At the transition-state theory on rev-vdW-DF2//r²SCAN+rVV10 level, the reaction RuO4 → RuO3* + O* at a full inhibitor layer of benzotriazole (bound by benzotriazole → C6H5N3*; 1.9 per nm²), less one molecule per cell, on bare Ru(0001) surface (1.57 nm² cell, gas at 10 Pa) (remark: not checked against measurements; from a constrained structure, not a true saddle; its electronic state is in doubt; with estimated vibrations) shows a log10 of the net rate per site in s⁻¹, ignoring competing reactions (150 °C) of 4.3, a log10 of the net rate per site in s⁻¹, ignoring competing reactions (250 °C) of 4.2 and a log10 of the net rate per site in s⁻¹, ignoring competing reactions (350 °C) of 4.1.

At the PBEsol ΔSCF on r²SCAN+rVV10 geometries level, a C atom (in C4H13HfN2O; bonded to 3 H and N; C-N 1.47 Å; one of 3 alike) of the adsorbed product of the step O-Hf(C5H5)(NMe2)2* + H2O → O-Hf(NMe2)2(OH)* + CpH (earlier: HfCp(NMe2)3 binds at O-H and loses NMe2 as HNMe2) on α-cristobalite SiO2(101) with 4.9 single silanols per nm² (coverage 0.61 per nm²) (remark: not checked against measurements; the product may have lower forms) shows a core-level C 1s binding-energy shift (relative to C bonded to 3 H and N in gaseous HfCp(NMe2)3) of 0.23 eV.

At the r²SCAN level, an O vacancy (charge +1; the missing O was bonded to 1 In, 1 Ga and 1 Zn; nearest metals Zn at 1.9 Å, Ga at 2.0 Å, In at 2.6 Å, Ga at 2.6 Å and In at 2.9 Å) in amorphous form of InGaZnO4 (remark: not checked against measurements; a learned potential made the glass; it may ionize in a larger cell; this form is never the stable one in HSE06) shows a standard deviation of the whole ESR pattern from In, Ga and H hyperfine splittings of 84.2 mT, a standard deviation of the whole ESR pattern from In, Ga and H hyperfine splittings (without the nucleus that adds most) of 25.0 mT and a participation ratio of the spin (as a share of a cell of about 170 atoms) of 0.041.

According to ωB97M(2) with measured sublimation enthalpies, the reaction Mo(C6H6)(CO)3(g) → Mo(s) + C6H6(g) + 3 CO(g) (remark: the same calculation in ωB97M-V missed its lab check) has a reaction enthalpy at 298 K of 1.13 eV.